We ran PBEsol on HSE06 geometries on a pair made of Sc replacing Ga and Mn replacing Ga (Sc_Ga–Mn_Ga) in hexagonal GaN (charge +2, spin 1, about Cs symmetry, nucleus: Ga with 4 N at 1.92 to 2.04 Å, 3.21 Å from the atom with the most spin, mean of 2 alike) (remark: the isotropic part lacks core polarization) and found that its Fermi contact term for ⁶⁹Ga is 25.0 MHz and its ⁶⁹Ga anisotropic hyperfine parameter b (A∥ = a + 2b) is 2.41 MHz.
We ran HSE06 on r²SCAN geometries on a Ga atom (bonded to 4 O; to 5 O without the defect; 2.05 Å from the defect) at an O vacancy (charge +2; the missing O was bonded to 1 In and 2 Ga; nearest metals Ga at 2.1 Å, Ga at 2.4 Å, In at 2.5 Å, Ga at 3.6 Å and Ga at 3.6 Å) in amorphous In-Ga oxide (In:Ga = 1:5) (remark: such values missed their lab check; a learned potential made the glass; includes a lasting rearrangement of the glass) and found that its ⁷¹Ga NMR quadrupolar coupling parameter C_Q is -9.0 MHz.
We ran RPBE//rev-vdW-DF2 on the reaction CHCHCHCHCHC* → CCHCHCHCHC* + H* on Al/Ru-terminated RuAl(110) (remark: not checked against measurements) and found that its reaction energy at infinite separation of the adsorbed species is -0.28 eV.
We ran r²SCAN+rVV10 on a neutral N atom on Ge's site in 2×1-reconstructed clean Ge(001) (surface supercell of 1.28 nm²) (remark: this method missed its lab check) and found that its ΔE(9→top), negative when favorable is -1.87 eV, its E_seg, 9th → 2nd layer (negative if favorable) is -1.04 eV, its E(layer 3, under a dimer row) − E(layer 9) is -1.35 eV, its segregation energy from the ninth to the fourth atomic layer (between the dimer rows), negative if favourable is 0.10 eV, its energy change on moving the atom from the ninth to the fourth layer, beneath a dimer row is -0.98 eV and its segregation energy from the ninth to the sixth atomic layer, negative if favourable is -0.14 eV.
When Nb on Hf's site next to Si on Hf's site in monoclinic HfO2 in P21/c (charge 0, spin 1/2, about C1 symmetry, nucleus: Si with 4 O at 1.64 to 1.72 Å, part of the defect, 3.81 Å from the atom with the most spin) is calculated with DD-PBE0 on HSE06 geometries, the Voronoi spin population of the atom is 0.001 electrons.
When Zn on Al's site next to a vacancy of Al in alpha-Al2O3 in R-3c (charge -1, spin 3/2, about C1 symmetry, nucleus: O with 3 Al at 1.87 to 1.93 Å, 3.26 Å from the atom with the most spin) is calculated with DFT-HSE06 (remark: the ground state is unsure), the isotropic hyperfine interaction with the oxygen-17 nucleus is -16.4 MHz, the anisotropic part b of the ¹⁷O hyperfine interaction (A∥ = a_iso + 2b) is -40.6 MHz, the nuclear quadrupole coupling constant of ¹⁷O is -13.1 MHz, the asymmetry parameter of the electric-field-gradient (EFG) tensor is 0.20, the Voronoi spin population of the atom is 0.781 electrons and the N_s↑ − N_s↓ in the atom's PAW sphere is 0.012 electrons.
We ran HSE06 + one-dimensional multiphonon theory on Nb on Zr's site in monoclinic ZrO2 in P21/c (net spin 0 μB at charge +1 and 1 μB at charge 0) (remark: near or past the s-wave limit, so it only shows fast capture; such values missed their lab check badly, and real capture can be far faster) and found that its σ_n (direct multiphonon, 300 K, q = +1) is 4.2e-14 cm², its σ_n (direct multiphonon, 150 K, q = +1) is 6.8e-14 cm², its σ_n (direct multiphonon, 450 K, q = +1) is 3.7e-14 cm², its electron capture coefficient C_n at 300 K by direct multiphonon capture, initial charge state +1 is 2.8e-07 cm³/s and its activation energy of the electron capture cross-section near 300 K, charge state +1 is -0.01 eV.
When a pair made of a N vacancy and S replacing N (V_N–S_N) in wurtzite AlN in P63mc (in the q = -2 charge state) is calculated with DFT-r2SCAN (remark: such values missed their lab check, which had only other elements), the Al 2p binding energy shift relative to defect-free bulk in the initial-state approximation (single atom 1.2 Å from the defect centre) is -1.97 eV, the initial-state Al 2p core-level shift (CLS) in binding energy vs. pristine bulk, mean over 2 atoms 2.3 Å from the defect centre is -1.52 eV, the initial-state Al 2p core-level shift (CLS) in binding energy vs. pristine bulk, mean over 2 atoms 2.7 Å from the defect centre is -0.56 eV, the Al 2p binding energy shift relative to defect-free bulk in the initial-state approximation (single atom 3.2 Å from the defect centre) is -1.64 eV, the Al 2p binding energy shift relative to defect-free bulk in the initial-state approximation (single atom 3.3 Å from the defect centre) is -1.10 eV and the Al 2p binding energy shift relative to defect-free bulk in the initial-state approximation (single atom 3.4 Å from the defect centre) is -0.74 eV.
We ran LC-ωPBE-D3(BJ)/SMD//B3LYP-D4 on the breaking of the Si-O bond in a cluster model of SiO2, Si(OSiH3)(OH)F-OSiH3, on reaction with H2PO4⁻ in the aqueous phase (3 additional explicit water molecules, 1 M etchant, associative mechanism) (remark: this method missed its lab check; the change with temperature is unreliable) and found that its lg(k/s⁻¹) per bond from Eyring theory at 80 °C and c(etchant) = 1 mol/L is 6.2 and its lg(k/s⁻¹) per bond from Eyring theory at 160 °C and c(etchant) = 1 mol/L is 5.5.
When an Ag3Sn(001) slab in Pmmn (D0a structure, axes b < c < a, 15.6 Å slab, relaxed in the 1×1 cell, cut between atomic planes 1.75 Å apart, with Ag and Sn outermost on both sides) is calculated with DFT-r2SCAN, the WF is 4.31 eV.
When P on Si's site next to interstitial H in HfSiO4 in I41/amd (charge -1, spin 1/2, about C1 symmetry, nucleus: O with 1 P at 1.78 Å and 2 Hf at 2.09 to 2.23 Å, 1.78 Å from the atom with the most spin) is calculated with DD-PBE0 on HSE06 geometries (remark: this charge is never the stable one), the isotropic hyperfine interaction with the oxygen-17 nucleus is -111 MHz, the anisotropic part b of the ¹⁷O hyperfine interaction (A∥ = a_iso + 2b) is -12.6 MHz, the nuclear quadrupole coupling constant of ¹⁷O is -5.13 MHz and the Voronoi spin population of the atom is 0.097 electrons.
We ran r²SCAN on HSE06 geometries on Mo replacing Si (Mo_Si) in 3C-CSi (3C polytype, charge 0, spin 1, about Td symmetry, nucleus: C with 4 Si at 1.88 to 1.89 Å, 4.78 Å from the atom with the most spin, mean of 12 alike) (remark: in a test radical the isotropic part was over 25% off the all-electron value) and found that its ¹³C isotropic hyperfine parameter a_iso is 2.35 MHz and its ¹³C anisotropic hyperfine parameter b (A∥ = a + 2b) is 0.27 MHz.
We ran ωB97M-V/SMD//B3LYP-D4 on the first transition state in the aqueous cleavage of the Si-O bond of Si(CH3)F2-OSiH3 (a cluster model of a low-k organosilicate) by water (3 further explicit waters, in pure water, associative path; at this point: Si-O forms) and found that its Si-O Wiberg bond order (bond to the leaving group) is 0.73, its intrinsic atomic orbital (IAO) charge on the Si center is 1.90 e, its IAO charge on the leaving O is -1.01 e and its bond order (Wiberg) of the nascent Si–O bond is 0.20.
When a Zn atom (with a share of the trapped electrons; neighbours O at 2.10, 2.12 and 2.14 Å; nearest metal Ga at 2.43 Å; 4.0 Å from the defect) at interstitial H (charge -1; as a hydroxyl; nearest metals Ga at 2.4 Å, Zn at 2.7 Å, Ga at 2.8 Å, Ga at 3.0 Å and Ga at 3.0 Å) in Ga-Zn-O in the amorphous phase (Ga:Zn at. ratio 2:1) is calculated with LAK ΔSCF on r²SCAN geometries (remark: not checked against measurements; a learned potential made the glass; metals trap two of the electrons; without the cell's charged background, about 0.2 eV higher per unit of positive charge), the Zn 2p BE shift vs. mean Zn BE of the defect-free film is 0.16 eV.
We ran DFT-r2SCAN on a Zn atom (bonded to 4 O; 3.79 Å from the defect) at an O vacancy holding one H (charge -1; as H on metal; the missing O was bonded to 1 In, 1 Ga and 1 Zn; nearest metals Ga at 1.7 Å, In at 2.2 Å, Zn at 2.4 Å, Zn at 3.1 Å and Zn at 3.2 Å) in amorphous 1:1:2 indium-gallium-zinc oxide (remark: such values missed their lab check; a learned potential made the glass; it may ionize in a larger cell; metals trap two of the electrons, and in HSE06 such forms are almost never as stable as charge +1) and found that its zinc-67 quadrupolar coupling C_Q is -9.6 MHz and its EFG tensor asymmetry is 0.55.
We ran r²SCAN+rVV10 on the reaction H* + H* → H2(g) (recombinative desorption) at neighbouring atoms of two dimers in one row (Ge-H and Ge-H) on H-passivated Ge(001)-(2×1) with −1.5% biaxial in-plane strain (surface supercell of 2.48 nm²) and found that its d(H–H) at the TS (bond formed) is 0.79 Å, its TS bond length of the shorter of the two Ge–H bonds that are cleaved is 2.34 Å, its R(Ge-H) in the transition-state geometry, longer of the two bonds broken is 2.37 Å and its lower bound on the TS imaginary frequency is 201 cm-1.
When the reaction Mo(N(CH3)2)4* → Mo(CH3NCH2)(N(CH3)2)3* + H* on Mo(321) precovered with 5.4 CH3 per nm² (1.67 nm² cell) is calculated with RPBE//rev-vdW-DF2 (remark: the layer rearranges into a higher form than its reference, and a lower one may exist; the search may have missed a lower arrangement of the layer), the transition-state level on the energy profile, with the gas-phase reactant as zero is 2.84 eV and the TS energy shift, covered minus clean surface, gas-referenced is 3.21 eV.
We ran r²SCAN molecular dynamics on the W recoil in S2W (2H stacking, CN = 6 (S), 150-atom cell, 0 K, cell parameters from r2SCAN+rVV10, launched in the [-0.32 1 -0.68 -0.47] direction, 16° off the nearest bond, miss distance 0.7 Å from the S atom 2.3 Å in front, one MD trajectory, 18.8 eV PKA) and found that its E_kin of the PKA at 92.91 fs is 2.51 eV, its E_kin of the PKA at 139.53 fs is 0.94 eV, its E_kin of the PKA at 213.15 fs is 0.68 eV, its E_kin of the PKA at 314.17 fs is 0.25 eV, its E_kin of the PKA at 473.04 fs is 0.01 eV and its E_kin of the PKA at 706.6 fs is 0.14 eV.
We ran LC-ωPBE-D3(BJ)/SMD//B3LYP-D4 on the scission by aqueous HF2⁻ of the Zr–N bond in a Zr(OH)3-NHZr(OH)3 cluster modeling the oxidized surface of zirconium nitride (1 M etchant, 3 more waters treated explicitly, bond from the metal to the incoming group forms first) (remark: this method missed its lab check; the metal has fewer neighbors than in many solids, so may react far more easily than its film; the metal may hold too few waters; ωB97M-V's barriers on metals are below measured ones; forms with a further bridge, which can be much lower, were left out) and found that its ΔG‡ at 25 °C (maximum rise in G from the reactants or any prior minimum) is 71.7 kJ/mol and its lg(k/s⁻¹) per bond from Eyring theory at 25 °C and c(etchant) = 1 mol/L is 0.2.
When the aqueous cleavage of the Si-O bond of Si(OH)2-O in the ring Si(OH)2O(SiH2O)4 (a cluster model of SiO2) by two HF (3 further explicit waters, etchant at 1 mol/L, its parts already together, associative path) is calculated with ωB97M-V/SMD//B3LYP-D4 (remark: this method missed its lab check; in ωB97M-V/SMD it lies below a neighboring minimum, so is no barrier from that side; a structure keeps a stray imaginary mode), the Gibbs energy ΔG of the Si–O bond-breaking transition state TS3 at 25 °C referenced to infinitely separated reactants is 35.6 kJ/mol.
We ran r²SCAN+rVV10+SOC on an adatom of Ni on the Se face of free-standing Janus 2H-MoSSe monolayer (remark: such values missed their lab check) and found that its charge-state transition level (+1/0) referenced to the VBM is -0.14 eV, its charge-state transition level (+1/0) under the CBM is 1.73 eV and its (+1/0) transition level referenced to vacuum is -5.95 eV.
When Ge–O bond cleavage by HCl in the germanium silicate cluster model GeF3-OSi(OH)3 in aqueous solution (explicit solvation by 3 extra waters, 1 molar etchant in preassociated form, associative channel, distinct from the lowest channel identified) is calculated with ωB97M-V/C-PCM//B3LYP-D4 (remark: this method missed its lab check; rough, as a constrained structure stands in for a saddle), the ΔG‡ at 25 °C (maximum rise in G from the reactants or any prior minimum) is 33.1 kJ/mol.
When Be diffusing by the vacancy mechanism in CTa2 in P-3m1 (substitutional on the Ta site, paired with a Ta vacancy, chemical potentials limited by the elemental phases or spontaneous vacancy formation, competing compounds neglected) is calculated with RPBE on r²SCAN geometries (remark: the same calculation in r2SCAN missed its lab check; diffusion in real samples may be far faster), the E_a for diffusion, equilibrium c_v, Ta-rich is 7.39 eV and the E_a for diffusion, equilibrium c_v, C-rich is 6.40 eV.
We ran DFT-r2SCAN on an O atom (bonded to 1 Ga and 2 Zn; 2.60 Å from the defect) at interstitial H (charge -1; as a hydroxyl; nearest metals Zn at 2.4 Å, Zn at 2.5 Å, Ga at 2.6 Å, Ga at 2.7 Å and Zn at 2.7 Å) in amorphous Ga-Zn oxide (Ga:Zn = 1:1) (remark: such values missed their lab check; a learned potential made the glass; metals trap two of the electrons; includes a lasting rearrangement of the glass; the sign means little, as η is near 1) and found that its C_Q(¹⁷O) is -4.19 MHz and its EFG tensor asymmetry is 0.92.
We ran DFT-r2SCAN on an O atom (bonded to 4 Zn; 3.53 Å from the defect) at an O vacancy holding two H (charge 0; as two H on metals; the missing O was bonded to 1 Ga and 3 Zn; nearest metals Ga at 1.7 Å, Zn at 2.2 Å, Zn at 2.4 Å, Zn at 2.5 Å and Zn at 3.3 Å) in Ga-Zn-O in the amorphous phase (Ga:Zn at. ratio 1:2) (remark: not checked against measurements; a learned potential made the glass; includes a lasting rearrangement of the glass; with the core hole its sign may differ) and found that its O 1s binding energy shift in the initial-state approximation, relative to the O mean in the pristine film is -0.09 eV and its initial-state O 1s core-level binding energy shift relative to the same atom in the defect-free structure is -0.11 eV.
We ran DFT (LDA) on HfO2 (polar orthorhombic Pca2₁) doped with Be on 3.12% of the cation sublattice and charge-balanced by vacancies on 1.56% of O sites ((111) film, +2% biaxial strain, Hf31BeO63 SQS cell, homogeneous polarization switching via Pbcm with O crossing the cation planes) (remark: not checked against measurements) and found that its ΔE_sw (switching barrier) is 189.9 meV per formula unit, its reaction energy of polarization switching, E_final − E_initial, without dopant rearrangement is 17.4 meV per formula unit and its switched charge density along c divided by two (P_s) is 74.9 μC/cm2.
We ran LAK on r²SCAN geometries on an In atom (bonded to 5 O; 3.56 Å from the defect) at an O vacancy holding two H (charge +2; as one H on metal and a hydroxyl; the missing O was bonded to 3 In and 1 Ga; nearest metals In at 2.1 Å, Ga at 2.2 Å, In at 2.2 Å, In at 2.5 Å and In at 3.4 Å) in In-Ga-O in the amorphous phase (In:Ga at. ratio 3:1) (remark: such values missed their lab check, which had only other elements; a learned potential made the glass) and found that its ¹¹⁵In quadrupole coupling C_Q (eQV_zz/h) is -273 MHz.
When the reaction in which H2O2 in water oxidizes the aluminum–phosphorus bond of the AlP model cluster Al(OH)2(H2O)-PH2 (explicit solvation by 3 extra waters, 1 molar etchant, oxidation in more than one elementary step) is calculated with r²SCAN-D4/SMD//B3LYP-D4 (remark: this method missed its lab check; includes the metal's uptake of water; the metal may hold too few waters), the G(reactant complex) − G(separated reactants) at 25 °C is -20.6 kJ/mol, the Gibbs energy at 25 °C of the hydrogen-transfer transition state TS1 with respect to the infinitely separated reactants is 14.3 kJ/mol, the free energy of the first intermediate with respect to the isolated reactants, bond intact and no new non-aqua group on the metal, 25 °C is -31.8 kJ/mol, the relative free energy of TS2 at 25 °C (Al-O bond formation, separated reactants taken as zero) is -25.8 kJ/mol, the G_rel of intermediate 2 after coordination of a new non-water ligand to the metal and before bond cleavage (25 °C, reference: separated reactants) is -42.6 kJ/mol and the Gibbs energy ΔG of transition state 3 (involving 2 hydrogen transfers) at 25 °C referenced to the reactants at infinite separation is -37.0 kJ/mol.
When a freestanding Hf0.5Zr0.5O2 membrane with (111) faces and 5 cation layers, derived from the monoclinic P21/c polymorph (cations ordered in alternating Hf and Zr planes, 3 NH3 per surface, in-plane cell area 49 Å²) is calculated with r²SCAN+rVV10 (remark: not checked against measurements), the expansion (+) or contraction (−) of the 1–2 cation layer spacing relative to bulk (numbering starts at the outermost layer, both faces averaged) is 0.0 % and the expansion (+) or contraction (−) of the 2–3 cation layer spacing relative to bulk (numbering starts at the outermost layer, both faces averaged) is 0.2 %.
When the recoil ejection of SiCl2 from the surface of amorphous SiO2 bearing OH, reconstructed and then loaded with 4.1 HCl per square nanometre (24.4 eV recoil of SiCl2 as a whole along the outward surface normal, 2 Si-O bonds to the surface, Si 2.29 Å below the highest atom, 1.45 nm² cell, 0 K, single trajectory, departing fragment = kicked atoms plus any ligands still attached, minus any atoms that broke away) is calculated with r²SCAN molecular dynamics (remark: a learned potential made the glass), the height gained by the departing fragment at t = 76.45 fs is 3.53 Å, the height gained by the departing fragment at t = 91.45 fs is 4.01 Å and the height gained by the departing fragment at t = 107.95 fs is 4.50 Å.
When a C atom (in C8H24HfN4; bonded to 3 H and N; C-N 1.44 Å; one of 6 alike) of reacted Hf(NMe2)4 (turned into C8H24ClHfN4 (with Cl from the slab, on Si)) on Si0.5Ge0.5(100)-(2×1), with one Cl on each dimer atom (coverage 0.82 per nm²) is calculated with HSE06 ΔSCF on r²SCAN+rVV10 geometries (remark: not checked against measurements; one random arrangement of the alloy; other products may be lower), the C 1s core-level shift (CLS) vs. C bonded to 3 H and N in gas-phase TDMAH, averaged over 8 such atoms is -0.23 eV.
When Al3Ir in P63/mmc (crystallizing in a Na3As-type lattice) is calculated with DFT-r2SCAN, the q_Bader(Ir), 11-fold Al-coordinated site is -5.71 e, the Bader charge of Al on the site beside 3 Ir and 6 Al is 1.96 e and the Bader charge of Al on the site beside 4 Ir and 7 Al is 1.87 e.